Simulation summary

When the gas-phase reaction Hf(OMe)3(SMe) → Hf(OMe)3 + SMe is calculated with CCSD(T)//PBE0-D3(BJ) (remark: not checked against measurements), the bond dissociation enthalpy at 298 K is 368.5 kJ/mol.
We ran rev-vdW-DF2//r2SCAN+rVV10 on the reaction [C4H9S]* + MoO2Cl2 → Cl* + [C4H9S]MoO2Cl at a full inhibitor layer of butanethiol (bound by BuSH + OH* → C4H9S* + H2O; 3.3 per nm²) on a-HfO<sub>2</sub> with a surface OH coverage of 6.7 per nm² (surface cell area 1.19 nm²) (remark: not checked against measurements; in the adsorbed product the ligand only bridges to the surface; one patch of a glass that a learned potential made) and found that its reaction energy (from the separated reactants to the adsorbed products) is -0.50 eV.